Compound; Space group; System; Functional; Remark; Result
amorphous InGaZnO4; -; "O atom (bonded to 1 In, 1 Ga and 1 Zn; 2.06 Å from the defect) at interstitial H (charge -1; as a hydroxyl; nearest metals Ga at 2.4 Å, Zn at 2.7 Å, In at 2.7 Å, Ga at 2.9 Å and Ga at 3.0 Å)"; r2SCAN; "such values missed their lab check; a learned potential made the glass; metals trap two of the electrons, and in HSE06 such forms are almost never as stable as charge +1; includes a lasting rearrangement of the glass"; "quadrupole coupling C_Q of ¹⁷O 4.07 MHz; field-gradient asymmetry η 0.49"
CCC* dissociation into C2* and C* on the Si-terminated NbSi2(10-12) surface; -; -; optB88-vdW//rev-vdW-DF2; "not checked against measurements; the surface itself rearranges"; reaction energy (each species adsorbed separately) 0.86 eV
wurtzite AlN; P63mc; Sb on Al's site, charge +2, no free-carrier scattering, 1e20 defects/cm³; PBEsol (partly with r2SCAN force constants) + T-matrix and Boltzmann transport; "the same calculation in r2SCAN missed its lab check on dopants that give free carriers; the defect's scattering is probably a little low"; "lattice thermal conductivity at 300 K (perpendicular to c) 117 W/(m K); lattice thermal conductivity at 300 K (along c) 116 W/(m K)"
[Ga(C2H8N2)(H2O)4]³⁺ in aqueous solution; -; "octahedral, singlet, ligand bound by 2 amine N; ligand, in any protonation state: ethylenediamine"; ωB97M-V/SMD//B3LYP-D4 with no outer waters; -; "Wiberg bond order from Ga to the ligand's amine N 0.46; lowest Wiberg bond order from Ga to water 0.38; highest Wiberg bond order from Ga to water 0.39"
CoSi2(110) slab with Co/Si termination and a NO adsorbate layer; -; 1.21 nm² of surface per periodic cell; harmonic free energies on optB88-vdW//rev-vdW-DF2; "not checked against measurements; rough, and ignores reactions; a lower bound, as no denser layer was counted"; "equilibrium coverage (200 °C, under 10 Pa of NO) 9.9 per nm²; equilibrium coverage (300 °C, under 10 Pa of NO) 9.9 per nm²; equilibrium coverage (400 °C, under 10 Pa of NO) 9.9 per nm²"
chlorine substituting for oxygen in amorphous indium gallium zinc oxide (In:Ga:Zn = 1:3:6); -; -; r2SCAN; "a learned potential made the glass; not checked against measurements"; "standard deviation over sites of the reaction energy of filling the O vacancy (from ½Cl2, charge 0 when empty and +1 when filled, Fermi level at the conduction band minimum) 0.74 eV; standard deviation over sites of the reaction energy of filling the O vacancy (from ½Cl2, charge +2 when empty and +1 when filled, Fermi level at the conduction band minimum) 0.56 eV"
H⁻ loss from gaseous BH3(thf) upon electron attachment to leave BH2(thf); -; thf: tetrahydrofuran; B2GP-PLYP-D3(BJ)//ωB97X-D3(BJ); not checked against measurements; thermochemical threshold energy at 0 K 3.74 eV
one N atom replacing one O atom in amorphous In-Ga oxide (In:Ga atomic ratio 1:5); -; at an O site with original bond lengths of 1.82 and 1.85 Å (Ga–O) and 2.13 Å (In–O); r2SCAN; "a learned potential made the glass; not checked against measurements, and a related check on crystals missed; a single hole may be bound too weakly; one site in one model"; "transition level below conduction band (+1/0) 1.43 eV; transition level below conduction band (0/-1) 0.76 eV; transition level above valence band (+1/0) 0.49 eV; transition level above valence band (0/-1) 1.16 eV"
OH-terminated amorphous SiO2 (4.1 OH nm⁻²); -; "Si atom (in C4H13N2Si; bonded to H and 2 N, and to O of the surface) of the adsorbed product of the step O-H* + SiH(NMe2)3 → O-SiH(NMe2)2* + HNMe2, surface coverage 0.69 nm⁻²"; r2SCAN ΔSCF on r2SCAN+rVV10 geometries; "its lab check passed, but had no case like this; one small patch, and a learned potential made the glass; the surface is metastable, as it has a lower form; the product may have lower forms"; "core-level Si 2p3/2 binding energy (from the vacuum level of the adsorbate-free surface, calibrated to one measured line) 107.25 eV; core-level Si 2p3/2 binding-energy shift (relative to the substrate's own line) -1.61 eV; initial-state part of the Si 2p3/2 shift (relative to the substrate's own line) -1.37 eV; final-state (screening) part of the Si 2p3/2 shift (relative to the substrate's own line) -0.24 eV"
elementary step IrF2* + H* → IrF* + HF* on Ir(111); -; -; rev-vdW-DF2; -; "Ir-F distance in the transition state (breaking bond) 2.10 Å; F-H distance in the transition state (forming bond) 1.42 Å; magnitude of the transition state's imaginary frequency (rigid slab) 491 cm-1; net Bader charge on the adsorbate in the transition state -0.15 e; zero-point correction to the forward barrier -0.06 eV"
clean (0001) surface of ruthenium; -; "tricarbonyl(1,3-cyclohexadiene)ruthenium adsorbed on a full inhibitor layer of pyridine (bound by pyridine → pyridine*; 2.5 per nm²), cell footprint 1.57 nm²"; rev-vdW-DF2//r2SCAN+rVV10; "not checked against measurements; it binds more strongly between the inhibitors"; molecular adsorption energy (negative if bound) -0.57 eV
Si(NHSiH3)2F-NHSiH3 + HCl reaction in water (Si–N bond breaking, silicon nitride cluster model); -; associative route in 1 M pre-associated etchant with 3 extra explicit solvent waters; B3LYP-D4/C-PCM; "this method missed its lab check; ωB97M-V's Si-N barriers are far below those from measured etch rates"; Gibbs energy rise at 25 °C (between the two points that set ωB97M-V's barrier) 68.5 kJ/mol